First-principles data

Task: estimate the PET-MAD-S 1.6 (machine-learned potential) result for the Ta-Pd-Zn compound TaPd5Zn4 in P4/mmm, no. 123.
Answer: G_VRH 47.55 GPa, VRH Young's modulus 128.4 GPa, elastic modulus C11 197.5 GPa, elastic modulus C12 97.03 GPa, elastic modulus C13 133.7 GPa and elastic modulus C33 158.6 GPa

Task: estimate the PET-OMat-S (machine-learned potential) result for Zr2PtSi2 (zirconium platinum silicide) in P4/mbm, no. 127.
Answer: G_VRH 79.84 GPa, VRH Young's modulus 204.9 GPa, elastic modulus C11 244.5 GPa, elastic modulus C12 94.15 GPa, elastic modulus C13 131.3 GPa and elastic modulus C33 213.2 GPa

Task: estimate the PET-OMat-S (machine-learned potential) result for the Co-Ni-Ru-Cu compound CoNi2RuCu3 in Imm2, no. 44.
Answer: G_VRH 67.25 GPa, VRH Young's modulus 179.2 GPa, highest zone-center phonon frequency of the computed cell 259.1 cm^-1, ΔH_mix relative to CoNi3Cu3 (Imm2) and CoRu3Cu3 (Imm2) 58.13 meV atom⁻¹, ν (Hill average) 0.332 and polycrystalline longitudinal elastic wave velocity vl 5.326 km/s

Task: estimate the HSE result for LaScO3 (lanthanum scandium oxide) in R-3, no. 148.
Answer: G_VRH 50.88 GPa, VRH Young's modulus 136.1 GPa, elastic modulus C11 239.5 GPa, elastic modulus C12 128.2 GPa, elastic modulus C13 91.67 GPa and elastic modulus C33 178.8 GPa

Q: What does MACE-MPA-0 (machine-learned potential) give for Sc6HfZrO12 in Pm?
A: The G_VRH is 77.93 GPa, the VRH Young's modulus is 203.3 GPa, the highest zone-center phonon frequency of the computed cell is 601.4 cm^-1, the ΔH_mix relative to Sc3ZrO6 (P21/m) and Sc3HfO6 (P21/m) is -0.142 meV atom⁻¹, the ν (Hill average) is 0.304 and the polycrystalline longitudinal elastic wave velocity vl is 7.154 km/s.

Q: What does PET-MAD-S 1.6 (machine-learned potential) give for ordered Zr3Mo1.5W0.5 in Amm2, no. 38?
A: The G_VRH is 10.37 GPa, the VRH Young's modulus is 29.99 GPa, the highest zone-center phonon frequency of the computed cell is 192.0 cm^-1, the ΔH_mix relative to Zr3W2 (I4/mmm) and Zr3Mo2 (I4/mmm) is 2.741 meV atom⁻¹, the ν (Hill average) is 0.446 and the polycrystalline longitudinal elastic wave velocity vl is 3.542 km/s.

Task: estimate the PET-OMat-S (machine-learned potential) result for Hf5Zr2C7 (hafnium zirconium carbide) in I4/mmm, no. 139.
Answer: G_VRH 164.2 GPa, VRH Young's modulus 398.1 GPa, elastic modulus C11 444.3 GPa, elastic modulus C12 141.3 GPa, elastic modulus C13 106.5 GPa and elastic modulus C33 479.2 GPa

Q: What does HSE06+D3 give for AuAlS2 (gold aluminum sulfide) in Ibam, no. 72?
A: The G_VRH is 15.17 GPa, the VRH Young's modulus is 37.75 GPa and the ν (Hill average) is 0.244.

Q: What does Stillinger-Weber (force field) give for HgZn2S2Se in P3m1, no. 156?
A: The G_VRH is 30.61 GPa, the VRH Young's modulus is 81.10 GPa, the elastic modulus C11 is 116.5 GPa, the elastic modulus C12 is 55.66 GPa, the elastic modulus C13 is 54.41 GPa and the elastic modulus C33 is 133.4 GPa.

Q: What does rev-vdW-DF2 give for ScAlCl6 (scandium aluminum chloride) in R3, no. 146?
A: The G_VRH is 10.19 GPa, the VRH Young's modulus is 25.85 GPa, the highest zone-center phonon frequency of the computed cell is 388.9 cm^-1, the ΔH_mix relative to ScCl3 (R-3) and AlCl3 (R-3) is 10.79 meV atom⁻¹ and the ν (Hill average) is 0.268.

Q: What does r²SCAN+rVV10 give for ordered Si2Se0.75S0.25 in Cm, no. 8?
A: The G_VRH is 27.84 GPa, the VRH Young's modulus is 67.77 GPa, the ΔH_mix relative to Si2Se (Cmcm) and Si2S (Cmcm) is 0.150 meV atom⁻¹ and the ν (Hill average) is 0.217.

Task: estimate the MACE-MPA-0 (machine-learned potential) result for Co3CuAl4 in P4/mmm.
Answer: G_VRH 88.69 GPa, VRH Young's modulus 227.1 GPa, elastic modulus C11 262.2 GPa, elastic modulus C12 124.0 GPa, elastic modulus C13 137.9 GPa and elastic modulus C33 227.0 GPa

Q: What does PET-OMAD-S (machine-learned potential) give for ordered Al0.625Ga0.375P0.5As0.5 in Cm, no. 8?
A: The G_VRH is 33.80 GPa, the VRH Young's modulus is 86.68 GPa, the highest zone-center phonon frequency of the computed cell is 414.3 cm^-1, the ΔH_mix relative to Ga2PAs (P21/m) and Al2PAs (P21/m) is -8.289 meV atom⁻¹, the ν (Hill average) is 0.282 and the empirically estimated Vickers hardness is 5.103 GPa.

Q: What does SevenNet-l3i5 (machine-learned potential) give for PbAl2O4 (lead aluminate) in Ama2, no. 40?
A: The G_VRH is 36.09 GPa, the VRH Young's modulus is 91.33 GPa, the ν (Hill average) is 0.265, the polycrystalline longitudinal elastic wave velocity vl is 4.642 km/s, the transverse wave speed cT in a polycrystalline solid is 2.624 km/s and the θD^el is 354.6 K.

Task: estimate the GGA-PBEsol result for Cd5ZnS5Te in Cm, no. 8.
Answer: G_VRH 17.70 GPa, VRH Young's modulus 48.23 GPa and ν (Hill average) 0.362

Task: estimate the PET-OMat-S (machine-learned potential) result for ordered CuInSe0.5S1.5 in C2, no. 5.
Answer: G_VRH 23.80 GPa, VRH Young's modulus 63.21 GPa, highest zone-center phonon frequency of the computed cell 291.9 cm^-1, ΔH_mix relative to CuInSe2 (I-42d) and CuInS2 (I-42d) 2.546 meV atom⁻¹, ν (Hill average) 0.328 and polycrystalline longitudinal elastic wave velocity vl 4.360 km/s

Q: What does PET-OMat-S (machine-learned potential) give for ZrNbNiP (zirconium niobium nickel phosphide) in P21/m, no. 11?
A: The G_VRH is 90.34 GPa, the VRH Young's modulus is 229.8 GPa, the ν (Hill average) is 0.272, the polycrystalline longitudinal elastic wave velocity vl is 6.300 km/s, the transverse wave speed cT in a polycrystalline solid is 3.525 km/s and the θD^el is 467.2 K.

Task: estimate the PET-OMat-S (machine-learned potential) result for TiCoSi in P21/m.
Answer: G_VRH 89.00 GPa, VRH Young's modulus 228.4 GPa, ν (Hill average) 0.283, polycrystalline longitudinal elastic wave velocity vl 7.167 km/s, transverse wave speed cT in a polycrystalline solid 3.942 km/s and θD^el 555.9 K

Task: estimate the PET-OMat-S+D3(BJ) (machine-learned potential) result for ordered Hf0.8Zr0.2S0.8Se1.2 in Cm, no. 8.
Answer: G_VRH 28.43 GPa, VRH Young's modulus 69.04 GPa and ν (Hill average) 0.214

Task: estimate the r²SCAN result for ScCuS2 (scandium copper sulfide) in P3m1, no. 156.
Answer: G_VRH 40.99 GPa, VRH Young's modulus 106.9 GPa, elastic modulus C11 159.4 GPa, elastic modulus C12 60.06 GPa, elastic modulus C13 55.53 GPa and elastic modulus C33 158.8 GPa

Task: estimate the PET-MAD-S 1.6 (machine-learned potential) result for NaMg2InSe4 (sodium magnesium indium selenide) in I-42m, no. 121.
Answer: G_VRH 12.85 GPa, VRH Young's modulus 34.77 GPa, elastic modulus C11 53.34 GPa, elastic modulus C12 31.82 GPa, elastic modulus C13 34.83 GPa and elastic modulus C33 44.34 GPa

Q: What does MACE-MPA-0 (machine-learned potential) give for ordered Na0.5Li0.5H3Si2O6 in Cc, no. 9?
A: The G_VRH is 28.03 GPa, the VRH Young's modulus is 67.90 GPa, the highest zone-center phonon frequency of the computed cell is 3555 cm^-1, the ΔH_mix relative to NaH3Si2O6 (Fdd2) and LiH3Si2O6 (Fdd2) is -0.081 meV atom⁻¹, the ν (Hill average) is 0.211 and the polycrystalline longitudinal elastic wave velocity vl is 5.968 km/s.

Q: What does PET-OMat-S (machine-learned potential) give for Mn10B4GaGe in I422, no. 97?
A: The G_VRH is 114.2 GPa, the VRH Young's modulus is 277.2 GPa, the highest zone-center phonon frequency of the computed cell is 579.4 cm^-1, the ΔH_mix relative to Mn5B2Ga (I4/mcm) and Mn5B2Ge (I4/mcm) is -1.039 meV atom⁻¹, the ν (Hill average) is 0.213 and the polycrystalline longitudinal elastic wave velocity vl is 6.528 km/s.

Task: estimate the MACE-MPA-0 (machine-learned potential) result for the Np-Ta-Rh compound Np2TaRh9 in P-3m1, no. 164.
Answer: G_VRH 83.45 GPa, VRH Young's modulus 222.6 GPa, highest zone-center phonon frequency of the computed cell 218.1 cm^-1, ΔH_mix relative to NpRh3 (Pm-3m) and TaRh3 (Pm-3m) 31.83 meV atom⁻¹, ν (Hill average) 0.334 and polycrystalline longitudinal elastic wave velocity vl 4.921 km/s